Within HSE06 hybrid DFT, Mo in place of Co at the interface of CoSi2(001) on Si(001), with half a plane of Co (1.69×10¹⁴ per cm²) (remark: another sort of site lies lower; the contact is strongly strained; a lone dopant may differ; an idealized interface; the same calculation in r2SCAN failed its lab check) is found to have a segregation energy from bulk CoSi2 of -0.44 eV.

crystalline Mo3AlC4 on amorphous Al2O3 with 2 O/nm² between them was studied in r2SCAN meta-GGA (remark: a learned potential made the glass; this method failed its lab check), where its metal gate effective work function equals 3.981 eV.

amorphous Al0.7La0.3O1.5 on Si was studied in dielectric-dependent PBE0 (remark: a learned potential made the glass; this method failed its lab check), where its calculated band gap of the dielectric equals 6.485 eV.

Within r²SCAN+rVV10 with HSE06 band edges, Ir(111) on WO3(010) (monoclinic tungsten trioxide structure) is found to have an n-type Schottky barrier height of 0.10 eV.

Ti0.7Nb0.3O2.15 deposited on GaN was studied in dielectric-dependent PBE0 (remark: a learned potential made the glass), where its calculated band gap of the dielectric equals 5.046 eV.

the Si (110)/ScNi2 interface was studied in r2SCAN meta-GGA, where its specific interface energy γi equals -0.21 J/m².

Within r²SCAN+rVV10, the As (0001)/SnS2 monolayer contact is found to have a Wad (unrelaxed) of 0.336 J/m², an interlayer distance of 2.911 Å, a WF of the contact of 4.252 eV and a sheet-induced vacuum level shift of 0.880 eV.

Within r²SCAN+rVV10, cubic BaZrO3 (100) deposited on δ-NbN (100) (remark: this method missed its lab check) is found to have an out-of-plane static permittivity of the film's bulk crystal of 50.1 and a clamped-ion bulk permittivity of the film material in the film thickness direction of 4.51.

Within r²SCAN+rVV10, tetragonal MoO2 (100) deposited on orthorhombic LiC (101) (remark: this method failed a lab check: work of separation) is found to have a work of separation (WoS) of 0.35 J/m².

the 6H-SiC (000-1)/Ru interface was studied in r2SCAN meta-GGA, where its specific interface energy γi equals 1.30 J/m².

Within HSE06 + spin-orbit coupling, ZnSe/CdMgS (25% Cd), pseudomorphic on GaAs(001) is found to have an Ec(second layer) - Ec(first layer) of 0.109 eV, an Ev(first layer) - Ev(second layer) of 1.278 eV, a calculated bandgap of the first layer of 2.318 eV and a calculated bandgap of the second layer of 3.705 eV.

the ZrO2–largely disordered AlCd interface, interfacial oxygen 7 nm⁻² was studied in r2SCAN meta-GGA (remark: a learned potential made the glass; this method failed its lab check), where its metal gate effective work function equals 3.817 eV.

the HfO2–crystalline Nb3TiC4 interface, interfacial oxygen 4.5 nm⁻² was studied in r2SCAN meta-GGA (remark: a learned potential made the glass), where its vacuum work function of the electrode cleaved from the insulator equals 5.217 eV.

Within r2SCAN meta-GGA, the Si (110)/Ca5Ag3 interface is found to have a specific interface energy γi of 0.19 J/m².

Within r²SCAN+rVV10 with HSE06 band edges, P63/mmc Cr2AlC(10-10) on C2/m Ga2O3(100) (remark: this method failed a lab check: a barrier's change between two metals on one substrate) is found to have an n-type Schottky barrier height of 0.20 eV and a p-type Schottky barrier height of 3.97 eV.

Within r²SCAN+rVV10 with HSE06 band edges, P-3m1 BaMg2P2(0001) on Fm-3m CeO2(111) is found to have an Ev(film) - Ev(substrate) of 2.44 eV and an Ec(film) - Ec(substrate) of 0.72 eV.

the interface between Ni (111) and Ta-terminated TaN (10−12) (tungsten carbide structure) was studied in r²SCAN+rVV10, where its interfacial cleavage energy equals 4.47 J/m², its work of adhesion (lesser of the work of separation and twice the metal surface energy) equals 4.47 J/m², its wetting angle equals 36 ° and its interfacial distance equals 1.78 Å.

Within dielectric-dependent PBE0, Al0.6Ti0.4O1.7 deposited on Si (remark: a learned potential made the glass; this method failed its lab check) is found to have a calculated band gap of the dielectric of 5.855 eV.

tetragonal WO3 (001) covered by tetragonal CuBSe2 (101) was studied in r²SCAN+rVV10 with HSE06 band edges, where its Ev(film) - Ev(substrate) equals 1.92 eV and its Ec(film) - Ec(substrate) equals 2.60 eV.

the Si (110)/Ru2Si interface, with segregated Ge was studied in r2SCAN meta-GGA, where its specific interface energy γi equals -0.15 J/m².

InAlN (31.25% In)/AlGaN (25% Al), pseudomorphic on GaN(10−10) was studied in HSE06 + spin-orbit coupling, where its Ec(second layer) - Ec(first layer) equals 0.427 eV and its calculated bandgap of the second layer equals 3.620 eV.

AlAsSb (87.5% Sb)/GaSb, pseudomorphic on InAs(110) was studied in HSE06 + spin-orbit coupling, where its Ec(second layer) - Ec(first layer) equals -0.337 eV, its Ev(first layer) - Ev(second layer) equals -0.531 eV, its calculated bandgap of the first layer equals 1.487 eV and its calculated bandgap of the second layer equals 0.619 eV.

Within r2SCAN meta-GGA, Sr on β-Ga2O3(001) is found to have a specific interface energy γi of -4.86 J/m².

Within r²SCAN+rVV10, tetragonal CoPt (001) deposited on cubic Cs2SnCl6 (100) (remark: this method failed a lab check: work of separation) is found to have a work of separation (WoS) of 0.32 J/m².